DFT results

W substituting for Al at the coincidence interface of NiAl(110) with O-terminated α-quartz SiO2(0001), most stable site, one solute atom per 1.74 nm², matched at 15:8 surface cells, rotated by 30°, SiO2 strained by 2.9% and 0.8% by r2SCAN (remark: an idealized interface, with no sites tried inside the SiO2; the partner has distorted) -> shortest W-Ni distance from the solute 2.38 Å, shortest W-Al distance from the solute 2.94 Å, atoms-in-molecules (AIM) charge of the W solute atom 0.70 e, m_Hirshfeld of the W solute 0.00 Bohr magnetons, Voronoi polyhedral volume of the W solute atom 11.9 Å^3